Computed values

Calculations on intermetallic Rh₂Zn in I4/mmm with r2SCAN yield a N(E) within ~0.2 eV of EF of 1.186 states/eV per atom and an average band velocity magnitude at EF of 3.023 10⁵ m/s.

Calculations on the yttrium ruthenium fluoride Y₂RuF₂ in I4/mmm with PBEsol yield a lowest zone-centre optic mode frequency (negative when imaginary) of 90.16 cm^-1.

With r2SCAN, we obtain for W on the Hf site (W_Hf) in CdI2-type hafnium ditelluride (substitution level 1/9) (remark: doubtful: it includes the strain energy of another functional's geometry) an energy of substitution of 4.1 eV.

With r2SCAN+SOC, we obtain for intermetallic TiNb₃Mo₄ in Pmmm a N(E) within ~0.4 eV of EF of 0.934 states/eV per atom.

With PBEsol, we obtain for PtFe in Pmma a calculated Eg of 0.0 eV. Experimentally, PtFe (P4/mmm) has a band gap of 0 eV (metallic, no gap).

With r2SCAN, we obtain for a neutral vacant Al site (Va_Al) (site 3 of 5) in ordered LaGa₀.₅Al₃.₅ in P4mm (cell size N_atoms = 30) an average outward breathing displacement of the defect's nearest neighbours of -0.206 Å and a maximum atomic displacement in the host lattice of 0.240 Å.

Calculations on the strontium calcium magnesium phosphide SrCaMgP₂ in Cmc2₁ with HSE06 yield a V/N of 25 Å^3/atom.

With PBEsol, we obtain for a neutral vacant O site (Va_O) (5-fold site) in Li₂BaMnV₂O₈ in P3̄ (42-atom supercell, elemental reference states) a defect formation enthalpy ΔHf of 5.1 eV.

With PBEsol, we obtain for the (100) surface of strontium gold phosphide SrAu₂P in I4̄m2 (film 6.5 angstroms in thickness) an E_surf of 0.9 J/m^2.

Calculations on a neutral La-on-Au antisite in LiLa2AuO2Te2 in P-4m2 (32-atom cell, from the pure elements) with HSE06 (remark: doubtful: it includes the strain energy of another functional's geometry) yield a defect formation enthalpy ΔHf of -0.4 eV.

Calculations on C on the O site (C_O) (next to 4 Ca) in pyrochlore calcium pyrotantalate (substitution level 1/28) with HSE06 yield a calculated largest Eg near the Fermi energy of 1.478 eV, a calculated energy of the lowest unoccupied state relative to the highest occupied state of 1.478 eV and a total spin magnetic moment of the cell of 2 μB.

With HSE06, we obtain for the (110) surface of intermetallic Nb₂RhCo in P4/mmm (film 4.0 angstroms in thickness) an E_vac − EF of 4.1 eV.